DFT results

Crystal & Symmetry & Theory & Theoretical density [g/cm³] & Energy relative to the most stable decomposition products [meV/atom] & E$_{coh}$ per atom [eV per atom] & Electronic DOS g(E$_{F}$) [per eV per atom] \\
\hline
Ti$_{4}$BN$_{2}$ & Cmcm & r2SCAN meta-GGA & 4.98 & 26 & 6.37 & 0.36 \\